DFT results

scandia (Sc$_2$O$_3$) in Pbca, No. 61 by r2SCAN meta-GGA => enthalpy of formation -3.82 eV/atom; vs experiment: Sc2O3 (Ia-3): formation enthalpy = -1906.7 kJ/mol, or -3.9523 eV/atom (298 K)
mercury sulfide (HgS) in R3m, No. 160 by PBE0 => calculated direct gap E$_g$,dir 0.964 eV; vs experiment: HgS (P3121): band gap = 2.0 eV (red form)